Ba2MnZn2Sb2O2 (#139) by optB88-vdW → density of states within about 0.2 eV of the Fermi energy 0.207 states/eV per atom, spin polarisation in the vicinity of the Fermi level -59.23 %, maximum local spin moment 4.237 μ_B
ordered Ta0.25Nb0.75 (#63) by WC → density of states within about 0.2 eV of the Fermi energy 1.488 states/eV per atom
ZrNb2Te6 (#162), lattice fixed to that of ZrTi2Te6 by HISS → density of states within about 0.2 eV of the Fermi energy 0.554 states/eV per atom
CoAl (Pmmn) by DFT-PBEsol → density of states within about 0.2 eV of the Fermi energy 0.867 states/eV per atom, avg. Fermi velocity v_F 2.097 10⁵ m/s, spin polarisation in the vicinity of the Fermi level -9.00 %, maximum local spin moment 0.109 μ_B
V2MnFe (#225) by r2SCAN+SOC (remark: doubtful) → density of states within about 0.2 eV of the Fermi energy 0.460 states/eV per atom, maximum local spin moment 2.922 μ_B, largest magnitude of the atomic orbital moment μ_L 0.038 μ_B
Ti2SiAsTe2 (#115) by rVV10 → density of states within about 0.2 eV of the Fermi energy 0.370 states/eV per atom, shear modulus (VRH average) 30.62 GPa, aggregate Young's modulus Y (VRH) 76.19 GPa, single-crystal elastic constant C11 150.1 GPa, single-crystal elastic constant C12 43.39 GPa, single-crystal elastic constant C13 21.53 GPa
La4Pd2Zn2BC (I4/mmm), +2.4% uniaxial strain along [100], other dimensions held by MS0 → density of states within about 0.2 eV of the Fermi energy 0.578 states/eV per atom
InCu3O2 (#166), under 5 GPa pressure by OFR2 → density of states within about 0.2 eV of the Fermi energy 0.110 states/eV per atom
ZrGeSb (#129), ε_[001] = -1%, uniaxial by DFT-r2SCAN → density of states within about 0.2 eV of the Fermi energy 0.321 states/eV per atom, elastic strain energy 1.261 meV per atom, uniaxial stress σ (positive in tension) -1.948 GPa
InBSb2 (R3m) by DFT-r2SCAN → density of states within about 0.2 eV of the Fermi energy 0.289 states/eV per atom
Hf3ZnAl3Si2 (#189) by DFT-HSE06 → density of states within about 0.2 eV of the Fermi energy 0.420 states/eV per atom
CsHg2 (#74) by HSEsol+SOC → density of states within about 0.2 eV of the Fermi energy 0.571 states/eV per atom
Nb2MoIr (#225) by WC → density of states within about 0.2 eV of the Fermi energy 0.875 states/eV per atom, avg. Fermi velocity v_F 3.948 10⁵ m/s
LaIrP (#194) by DFT-PBEsol (remark: doubtful: the average over energy may be far from the value at the Fermi level itself, and can even change the other way) → density of states within about 0.2 eV of the Fermi energy 0.836 states/eV per atom
Ag4Hg (#71) by DFT-PBEsol → density of states within about 0.2 eV of the Fermi energy 0.269 states/eV per atom
ThCr2Si2-type LaNi2As2, -1.5% (001) biaxial strain by WC → density of states within about 0.2 eV of the Fermi energy 0.589 states/eV per atom
Ni2AgZn (#123), under 6 GPa pressure by HISS → density of states within about 0.2 eV of the Fermi energy 0.174 states/eV per atom, avg. Fermi velocity v_F 9.089 10⁵ m/s
PtRh2Al4 (#65) by DFT-r2SCAN → density of states within about 0.2 eV of the Fermi energy 0.308 states/eV per atom
Mo2Ru4AgAl (#166) by DFT-PBEsol → density of states within about 0.2 eV of the Fermi energy 0.347 states/eV per atom, shear modulus (VRH average) 87.52 GPa, aggregate Young's modulus Y (VRH) 236.6 GPa, single-crystal elastic constant C11 400.2 GPa, single-crystal elastic constant C12 225.1 GPa, single-crystal elastic constant C13 182.4 GPa
Au4Ag (#139) by DFT-PBEsol → density of states within about 0.2 eV of the Fermi energy 0.311 states/eV per atom, ħω_p (directional average) 8.506 eV, ħω_p,ab 8.760 eV, ħω_p,c 7.973 eV, direction-averaged resistivity scaling figure of merit (ρ_0λ) 8.832 10⁻¹⁶ Ω m², resistivity–mean free path product in the basal plane 8.246 10⁻¹⁶ Ω m²
CaAl4 (#139) by DFT-r2SCAN → density of states within about 0.2 eV of the Fermi energy 0.269 states/eV per atom, ħω_p (directional average) 4.667 eV, ħω_p,ab 5.303 eV, ħω_p,c 3.014 eV, direction-averaged resistivity scaling figure of merit (ρ_0λ) 19.25 10⁻¹⁶ Ω m², resistivity–mean free path product in the basal plane 15.47 10⁻¹⁶ Ω m²
Ti3Mo3Ge2Si (#189), ε_[0001] = +2%, uniaxial by DFT-PBEsol → density of states within about 0.2 eV of the Fermi energy 0.906 states/eV per atom, elastic strain energy 3.879 meV per atom, uniaxial stress σ (positive in tension) 3.908 GPa
CdAu2Al (#8) by DFT-r2SCAN → density of states within about 0.2 eV of the Fermi energy 0.239 states/eV per atom, avg. Fermi velocity v_F 10.95 10⁵ m/s, ħω_p (directional average) 7.118 eV, direction-averaged resistivity scaling figure of merit (ρ_0λ) 12.34 10⁻¹⁶ Ω m²
Pb2In2STe4 (R3m) by DFT-r2SCAN → density of states within about 0.2 eV of the Fermi energy 0.220 states/eV per atom